MoO(OH)F2* + H* → MoOF2* + H2O* on Mo(110) was studied in harmonic transition-state theory on rev-vdW-DF2 (remark: this method missed its lab check on barriers; the saddle is only one stage's, and another may be higher; DFT didn't follow the whole path), where its log10 k_fwd (s⁻¹ per site, unit coverages) at 200 °C equals -3.8, its log10 k_fwd (s⁻¹ per site, unit coverages) at 300 °C equals -0.7, its log10 k_fwd (s⁻¹ per site, unit coverages) at 400 °C equals 1.5 and its log₁₀(k_−1/s⁻¹), reverse step, per site with θ = 1 for each reacting adsorbate, T = 300 °C equals 8.4.
Within harmonic transition-state theory on RPBE//rev-vdW-DF2, the reaction HCOO* → CO2* + H* on Ru(0001) is found to have a base-10 logarithm of the forward reaction rate constant in s⁻¹ at 200 °C of 5.3, a base-10 logarithm of the forward reaction rate constant in s⁻¹ at 300 °C of 6.6, a base-10 logarithm of the forward reaction rate constant in s⁻¹ at 400 °C of 7.6 and a log₁₀(k_−1/s⁻¹), reverse step, per site with θ = 1 for each reacting adsorbate, T = 300 °C of 8.4.